First-principles data

At the PBEsol on r2SCAN+rVV10 geometries level, perovskite BaTiO3 with 1 Ga and 1 Nb both substituting for Ti per 8 formula units (lowest arrangement found, stress-free, space group Cm, pseudocubic axes a ≤ b ≤ c) (remark: this method missed its lab check) shows an a-axis high-frequency permittivity ε_∞ of 5.87, a bb component of the electronic dielectric tensor of 5.87 and an electronic (ion-clamped) permittivity along c of 5.71.
According to DD-RSH-CAM, Ag in an interstitial position (Ag_{i}) in rhombohedral ZnInGaO4 (R3m) (remark: a lower state may be missing; this method missed its lab check on levels) has a FWHM at 300 K of the luminescence from electron capture by a centre of charge +2 of 0.69 eV.
According to transition-state theory on HSE06-D3(BJ)//r2SCAN+rVV10 with a ωB97M-V cluster correction, the etch step (*Si)3Si• + CH2F2(g) → (*Si)3SiF + CH2F(g) (the dangling bond taking F from CH2F2) on H-covered Si(111) with one adatom bound to each topmost Si (1.15 nm² cell) (remark: r2SCAN+rVV10 missed its lab check on barriers; semilocal DFT tends to lower or remove radicals' barriers) has a common logarithm of the rate in s⁻¹ per empty site for crossing the barrier from the gas at 1 Torr and 25 °C of -15.8, a common logarithm of the rate in s⁻¹ per empty site for crossing the barrier from the gas at 1 Torr and 250 °C of -7.6, a common logarithm of the rate in s⁻¹ per empty site for crossing the barrier from the gas at 1 Torr and 600 °C of -2.9, a log10 of the rate constant in s⁻¹ for reaction from the adsorbed state at 25 °C of -8.1 and a log10 of the rate constant in s⁻¹ for reaction from the adsorbed state at 250 °C of 0.8.
According to ωB97M-V/SMD//B3LYP-D4, the intermediate in the aqueous cleavage of the Ge-Ge bond of GeH2(OH)-GeH3 (a cluster model of germanium) by HF2⁻ (3 further explicit waters, etchant at 1 mol/L, direct path with no adduct; at this point: with the bond broken and a new group on the center) has a Wiberg index of the scissile Ge–Ge bond to the leaving group of 0.04, an IAO partial charge of the central Ge of 1.23 e, a charge of the departing Ge atom in the intrinsic atomic orbital basis of -0.38 e and a Wiberg bond order of the new Ge–F bond of 0.59.
According to RPBE//r2SCAN+rVV10, the reaction Al* + Ga(CH3)3(g) → [1 Ga in Al's place]* + Al(CH3)3(g) at a top Al atom (originally bonded to 3 O) on bare amorphous Al2O3 (1.11 nm² cell) (remark: not checked against measurements; one patch of a glass that a learned potential made) has a ΔE_conv of 2.02 eV.
At the r2SCAN+rVV10 level, the etch step CF4(g) → CF3 (on 1 O) + F (on 1 Zr) (CF4 breaking its C-F bond) on bare monoclinic ZrO2(-111) (1.33 nm² cell) shows a F-C separation at the saddle point (bond broken in the reaction) of 1.86 Å and a lower bound on the magnitude of the transition-state imaginary frequency of 376 1/cm.
According to LAK on r2SCAN geometries, an O atom (neighbours Ga at 1.88 Å (which has 4 O), Ga at 1.89 Å (3 O), Ga at 1.92 Å (4 O); 3.13 Å from the defect) at an O vacancy (charge +1; the missing O was bonded to 3 Ga; nearest metals Ga at 1.8 Å, Ga at 1.8 Å, Ga at 2.6 Å, Ga at 3.5 Å and Ga at 3.5 Å) in non-crystalline Ga-Zn oxide of metal composition Ga:Zn = 2:1 (remark: a learned potential made the glass; this form is never the stable one in HSE06) has a s-orbital spin population in the atom's PAW sphere of 0.006 electrons and a p-projected spin density integrated over the atomic PAW sphere of 0.061 electrons.
At the DFT-LDA level, Pb-doped monoclinic HfO2 (P21/c) with Pb on 6.25% of cation sites and charge-compensating vacancies on 3.12% of O sites (stress-free, one quasi-random Hf30Pb2O62 cell) (remark: not checked against measurements) shows a shortest pseudocubic lattice parameter of 5.053 Å, a length of the middle pseudocubic axis of 5.137 Å and a length of the longest pseudocubic cell edge of 5.251 Å.
At the DD-PBE0 level, amorphous indium zinc oxide (1:2 In:Zn) with one O replaced by N (at an O site originally bonded to Zn at 1.95 Å, Zn at 2.03 Å, In at 2.12 Å, In at 2.51 Å, Fermi level at the conduction band minimum, against ½N2 and ½O2) (remark: a learned potential made the glass; not checked against measurements, and a related check on crystals missed; one site in one model; includes a lasting rearrangement of the glass) shows a defect formation energy, q = +1 of 5.53 eV.
According to optB88-vdW//rev-vdW-DF2, AlF overlayer on RhAl(110) with both Al and Rh exposed (1.01 nm² cell) (remark: not checked against measurements; the surface itself rearranges; at best metastable in rev-vdW-DF2; lies above a mixture of thinner and denser layers in rev-vdW-DF2) has a mean adsorption energy per adsorbate at 12.9 per nm² (negative values mean binding) of -2.16 eV.
At the HSE06 hybrid DFT level, the O-P pair (O_{P}–P_{In}) in InP (in its lowest form at each charge) shows a strain derivative of the defect formation energy, dE_f/dε, for biaxial tension in the (001) plane, q = +3, E_F at the VBM of -17 meV/%, a strain derivative of the defect formation energy for uniaxial stress along [110] (tensile strain positive), charge state +3, E_F at the VBM, minimum over defect orientations of -32 meV/% and a maximum strain derivative of the defect formation energy over orientations, uniaxial tension along [110], charge state +3, Fermi level at the VBM of 15 meV/%.
According to harmonic transition-state theory on optB88-vdW//rev-vdW-DF2, H2* → 2 H* on Pt(111) (remark: the same calculation in rev-vdW-DF2 missed its lab check on barriers; the path may rise further; probably too high; it probably has a faster way to split; only an estimate, as no saddle converged) has a log10 of the rate constant of the forward reaction in s⁻¹ at 200 °C of 11.6, a log10 of the rate constant of the forward reaction in s⁻¹ at 300 °C of 11.7, a log10 of the rate constant of the forward reaction in s⁻¹ at 400 °C of 11.7, a log₁₀(k_−1/s⁻¹), reverse step, per site with θ = 1 for each reacting adsorbate, T = 300 °C of 8.1 and a log10 γ at 300 °C, γ = reaction probability per gas-surface collision of -0.2.
According to harmonic transition-state theory on optB88-vdW//rev-vdW-DF2, Ta(NH3)F5* → TaF5* + NH3* on TaN(10-11) (ε phase, N-term.) (remark: the same calculation in rev-vdW-DF2 missed its lab check on barriers; the barrier may be far too high, as the path may not begin at the reactant's lowest pose) has a log10 of the rate constant of the forward reaction in s⁻¹ at 200 °C of 0.5, a log10 of the rate constant of the forward reaction in s⁻¹ at 300 °C of 2.9, a log10 of the rate constant of the forward reaction in s⁻¹ at 400 °C of 4.6 and a log₁₀(k_−1/s⁻¹), reverse step, per site with θ = 1 for each reacting adsorbate, T = 300 °C of -1.9.
At the transition-state theory on rev-vdW-DF2//r2SCAN+rVV10 level, tetrakis(tert-butoxo)hafnium adsorbed on a full inhibitor layer of butanal (bound by butanal → C4H8O*; 0.9 per nm²) on amorphous Si3N4 with 4.3 NH2 and 4.3 NH per nm² (1.16 nm² cell) (remark: not checked against measurements; crowded by its periodic images; one patch of a glass that a learned potential made; the slab has a lower form; with estimated vibrations) shows a k_B T² d ln k_des/dT for molecular desorption at 250 °C of 1.12 eV, a common logarithm of k_des in s⁻¹ for the molecularly adsorbed species leaving intact at 150 °C of 7.5, a common logarithm of k_des in s⁻¹ for the molecularly adsorbed species leaving intact at 250 °C of 10.1 and a common logarithm of k_des in s⁻¹ for the molecularly adsorbed species leaving intact at 350 °C of 11.8.
According to r2SCAN + T-matrix and Boltzmann transport, As on Al's site in wurtzite AlN (P63mc) (charge +2, no free-carrier scattering, 1e20 defects/cm³, averaged over directions) (remark: this method missed its lab check on dopants that give free carriers; the defect's scattering is probably a little low) has a lattice contribution to thermal conductivity at 300 K including boundary scattering with L_b = 20 nm of 29.4 W/m·K, a lattice contribution to thermal conductivity at 300 K including boundary scattering with L_b = 100 nm of 62.6 W/m·K and a lattice contribution to thermal conductivity at 300 K including boundary scattering with L_b = 1000 nm of 111 W/m·K.
At the HSE06 hybrid DFT level, the Al-vacancy pair (Al_{Si}–V_{O}) in low quartz (SiO2) (in its lowest form at each charge) (remark: energies and stresses disagree on it; its two charges lie on unlike sites or axes; not checked against measurements) shows a d(E_T − E_V)/dp, +1/-1 level of -4 meV/GPa and a pressure coefficient of the energy separation from the (+1/-1) level up to the CBM of 109 meV/GPa.
At the harmonic transition-state theory on optB88-vdW//rev-vdW-DF2 level, the reaction CH3CH* + O* → CH2CH* + OH* on Mo(111) (remark: the same calculation in rev-vdW-DF2 missed its lab check on barriers) shows a 200 °C forward rate constant per site at unit coverages, log10(k/s⁻¹) of 2.4, a 300 °C forward rate constant per site at unit coverages, log10(k/s⁻¹) of 4.1, a 400 °C forward rate constant per site at unit coverages, log10(k/s⁻¹) of 5.3 and a log₁₀(k_−1/s⁻¹), reverse step, per site with θ = 1 for each reacting adsorbate, T = 300 °C of 6.6.
At the LAK ΔSCF on r2SCAN geometries level, an O atom (neighbours Ga at 1.92 Å (which has 6 O), In at 2.08 Å (6 O), In at 2.13 Å (5 O); 3.02 Å from the defect) at interstitial H (charge -1; as H on metal; nearest metals In at 1.8 Å, Ga at 2.1 Å, Ga at 3.1 Å, Ga at 3.4 Å and Ga at 3.7 Å) in non-crystalline In-Ga oxide of metal composition In:Ga = 1:2 (remark: not checked against measurements; a learned potential made the glass; usually not the lowest form at this charge; without the cell's charged background, about 0.2 eV higher per unit of positive charge) shows an O 1s core-level binding energy shift relative to the O average in the defect-free film of -1.33 eV.
According to ωB97M-V//ωB97X-D3(BJ), the gas-phase ligand exchange MoO2Br2 + BCl3 → MoO2BrCl + BBrCl2 (remark: not checked against measurements) has an enthalpy of reaction at 298 K of 16.1 kJ/mol, a molar Gibbs energy change on reaction at 100 °C and a pressure of 1 bar of 10.0 kJ/mol, a molar Gibbs energy change on reaction at 200 °C and a pressure of 1 bar of 8.2 kJ/mol, a molar Gibbs energy change on reaction at 300 °C and a pressure of 1 bar of 6.4 kJ/mol and a molar Gibbs energy change on reaction at 400 °C and a pressure of 1 bar of 4.6 kJ/mol.
At the LAK level, hexagonal CaZnGe (P63/mmc) (r2SCAN structure) (remark: its Fermi surface is small, so slight doping could change this greatly) shows a Sharvin conductance per unit area through the (0001) plane of 0.0413 ×10¹⁵ S/m², a Sharvin conductance per unit area through the (10-10) plane of 0.0428 ×10¹⁵ S/m², a Sharvin conductance per unit area through the (11-20) plane of 0.0430 ×10¹⁵ S/m² and a Sharvin conductance per unit area through the (10-11) plane of 0.0433 ×10¹⁵ S/m².
At the optB86b-vdW on r2SCAN geometries level, a substitutional Li impurity at the Sc site (Li_{Sc}) in cubic Al3Sc (Pm-3m) (rich limits set by the pure elements or spontaneous vacancies, ignoring other compounds) (remark: not checked against measurements) shows a heat of solution of bulk lithium at the Al-rich limit of -0.32 eV and a heat of solution of bulk lithium at the Sc-rich limit of 1.59 eV.
According to HISS, an O vacancy near the SiO2/Si3N4 interface (2.6 Å into the amorphous SiO2 from interface 2, at a site bonded to 2 Si) (remark: one site in one model; a metastable level in HSE06; not converged with the cell's size; the same calculation in HSE06 missed its lab check) has a thermodynamic transition level ε(+2/+1) relative to the valence band maximum of amorphous Si3N4 of 1.69 eV.
According to rev-vdW-DF2//r2SCAN+rVV10, the reaction MoCl5 → MoCl4* + Cl* at a full inhibitor layer of CF3COOH (bound by CF3COOH → C2O2F3* + ½ H2; 5.6 per nm²), less one molecule per cell, on TiN (100), bare (1.78 nm² cell) (remark: not checked against measurements) has a ΔE‡ relative to the separated reactants of -0.78 eV, a ΔE_TS = E_TS(with inhibitor) − E_TS(without inhibitor), best site on each surface of 4.05 eV and a reaction energy from the separated reactants to the adsorbed products of -0.85 eV.
According to ωB97M-V//ωB97X-D3(BJ), the gas-phase reaction ClO3F⁻ → ClO2F + O⁻ (remark: not checked against measurements) has a dissociation energy at 0 K of 3.33 eV.